DFT results

Q: What does GGA-PBEsol give for LiMgP [P4/nmm, tetragonal]?
A: The lowest optical phonon at the zone centre (negative if imaginary) is 161.0 cm⁻¹.

Q: What does EAM (force field) give for NiCo₂Fe₉ [P4/mmm, tetragonal]?
A: The lowest optical phonon at the zone centre (negative if imaginary) is 105.2 cm⁻¹.

Task: estimate the PET-OMat-S+D3(BJ) (machine-learned potential) result for C₆H₆N₂O₂ [Pna2₁, orthorhombic].
Answer: lowest optical phonon at the zone centre (negative if imaginary) 41.90 cm⁻¹

Task: estimate the GGA-PBEsol result for ScTi₂N [R3̄m, rhombohedral].
Answer: lowest optical phonon at the zone centre (negative if imaginary) 107.8 cm⁻¹

Task: estimate the GGA-PBEsol result for BiLiO₃ [R3c, rhombohedral].
Answer: lowest optical phonon at the zone centre (negative if imaginary) 153.3 cm⁻¹

Q: What does GGA-PBEsol give for SnSi₂O₆ [C2, monoclinic] (same cell size and shape as Si₂GeO₆)?
A: The lowest optical phonon at the zone centre (negative if imaginary) is 120.5 cm⁻¹, the mean electronic relative permittivity is 2.967 and the long-wavelength refractive index (mean over directions) is 1.723.

Q: What does PET-OMat-S (machine-learned potential) give for Al₄Cu₂Ag [R3̄m, rhombohedral]?
A: The lowest optical phonon at the zone centre (negative if imaginary) is 81.28 cm⁻¹.

Q: What does GGA-PBEsol give for Al₃Ru₂La₃ [C2/m, monoclinic]?
A: The lowest optical phonon at the zone centre (negative if imaginary) is 16.49 cm⁻¹.

Q: What does MACE-MPA-0 (machine-learned potential) give for CoPtFe₅Mn [Amm2, orthorhombic]?
A: The lowest optical phonon at the zone centre (negative if imaginary) is 101.1 cm⁻¹.

Q: What does PET-OMAD-S (machine-learned potential) give for ordered In₀.₅Al₀.₅Te [Cm, monoclinic]?
A: The lowest optical phonon at the zone centre (negative if imaginary) is 28.84 cm⁻¹.

Q: What does GGA-PBEsol give for RbPbRhF6 [F-43m]?
A: The lowest optical phonon at the zone centre (negative if imaginary) is -115.5 cm⁻¹, the mean electronic relative permittivity is 3.366, the long-wavelength refractive index (mean over directions) is 1.835 and the birefringence (extraordinary less ordinary index) is 0.000.

Q: What does HSE06 give for In₄CoPd [P4/mmm, tetragonal]?
A: The lowest optical phonon at the zone centre (negative if imaginary) is 80.80 cm⁻¹.

Q: What does GGA-PBEsol give for Pt₃YB₂ [P6/mmm, hexagonal]?
A: The lowest optical phonon at the zone centre (negative if imaginary) is -74.05 cm⁻¹.

Q: What does PET-OMat-S (machine-learned potential) give for CdU [P4/mmm, tetragonal]?
A: The lowest optical phonon at the zone centre (negative if imaginary) is 90.31 cm⁻¹.

Q: What does PET-MAD-S 1.6 (machine-learned potential) give for SnIn₂Au₆ [C2/m, monoclinic]?
A: The lowest optical phonon at the zone centre (negative if imaginary) is -36.74 cm⁻¹.

Q: What does HSE06 give for C₃H₉Br₂IS [C2/c, monoclinic] (2 GPa)?
A: The lowest optical phonon at the zone centre (negative if imaginary) is 11.07 cm⁻¹.